silver aluminum sulfide (Pna21, #33), uniaxial strain ∥ [001]: +3%
functional: r2SCAN+SOC
electron effective mass: 0.24 mₑ

MgPbSeTe (Pmn21, #31)
functional: HSE06
electron effective mass: 0.25 mₑ

ordered In0.25Al0.75P0.75Sb0.25 (Pmm2, #25)
functional: rSCAN
electron effective mass: 0.30 mₑ

Zn2Pb3Te5 (Cm, #8)
functional: PBEsol
remark: doubtful: the gap is so narrow that the bands may be inverted
electron effective mass: 0.29 mₑ